Computed values

With r²SCAN+rVV10 on r²SCAN geometries, we obtain for an extra W atom in hydrogenated amorphous silicon carbonitride (SiCN:H) with 39% H (charge +3, Fermi level at mid-gap, mean over cells' lowest sites) (remark: not checked against measurements; the glass is a bond-switching model; the glass settled further in some cells) a solution energy (against bulk W) of 8.50 eV and a solution energy (against a free W atom) of 0.15 eV.
With PBEsol on r²SCAN geometries, we obtain for substitutional potassium on the silicon site (KSi) in RuSi [#221] (chemical potentials bounded by the elemental phases or spontaneous vacancy formation, competing compounds not considered) (remark: not checked against measurements; may not be converged with the cell's size) a solution energy (Ru-rich, K from bulk K) of 3.99 eV and a solution energy (Si-rich, K from bulk K) of 4.91 eV.